Simulation summary

formula, system, theory, smallest bond length d(C–Ta) [Å], longest C-Ta bond distance [Å]
bare TaC (100) substrate, surface C atom (bonded to 5 Ta; level with the surface's top heavy atom; one of 13 alike), r2SCAN+rVV10, 2.23, 2.32